First-principles data

When Sn₃Pb₃Se₂Te₄ (C2/m, no. 12) is calculated with DFT-LDA, the formation energy is -0.3 eV/atom. We ran GGA-PBEsol on Mg2Zn3O5 (I-4m2) (at 1.5 GPa) (remark: without LO-TO splitting) and found that its highest zone-center phonon frequency is 618 cm-1. When C2N2 (Pbca) (at 3 GPa) is calculated with RS-DDH, the calculated band gap is 7.3 eV. When NiPd2In3 (P-3m1) is calculated with HSE, the formation energy is -0.5 eV/atom. When Ga₅PSb₄ (Imm2, no. 44) is calculated with r²SCAN, the calculated band gap is 0.3 eV. When Sb4Se4BrCl3 (P3m1) (-2.4% uniaxial strain along [1-100]) is calculated with rVV10, the lowest optical phonon at the zone centre (negative if imaginary) is 52.39 cm⁻¹. We ran PET-OMat-S (machine-learned potential) on Y4RuZn3 (P4/mmm) and found that its formation energy is -0.4 eV/atom. When RuGe₂ (C2/m, no. 12) (at 5 GPa) is calculated with r²SCAN, the volume is 15 Å³/atom.